At the HSEsol+SOC level, orthorhombic Nb2HfC2 (space group #71) shows an average volume per atom of 13.5 Å^3/atom.
According to HSE06@PBE, cubic Na2O (space group #225) has a calculated E_gap of 3.51 eV.
At the PBEsol level, tetragonal PdTi2ZrO (space group #140) shows an elastic stiffness c33 of 284.6 GPa, an elastic stiffness c44 of 41.15 GPa, a Poisson's ratio (Hill) of 0.350, a speed of sound (longitudinal, polycrystalline) of 6.050 km/s, a transverse wave speed c_T in a polycrystalline solid of 2.908 km/s and a Debye characteristic temperature from elastic data of 400.9 K.
According to HSE06, tetragonal NbFr2OF5 (space group #107) (-4.5% uniaxial strain along [100]) has a calculated E_gap of 6.26 eV.
According to MACE-MPA-0 (machine-learned potential), K (space group Im-3m) (-2% biaxial strain in the (001) plane) has a strain energy E_s of 0.502 meV/atom and a mean in-plane stress σ_∥ (positive = tensile) of -0.038 GPa.
At the MACE-MPA-0+D3(BJ) (machine-learned potential) level, trigonal RhBaAsO6 (space group #149) (remark: without LO-TO splitting) shows a highest Γ-point phonon frequency of 638 cm^-1.
According to N12, tetragonal SnHg2SiP4 (space group #82) has an E_form of -0.02 eV/atom.
At the vdW-DF level, trigonal K2NaI3 (space group #164) shows an electron effective mass of 0.32 m₀.